Simulation summary

PET-MAD (a learned potential, unrelaxed) gives S for Si in plane 2 (site 6, with 1 Ti, 3 Ge and 1 Si as neighbours) at a contact of amorphous Ti0.50(Si,Ge)0.50 on Si0.5Ge0.5, wide sample 1 a segregation energy from the bulk of -1.07 eV.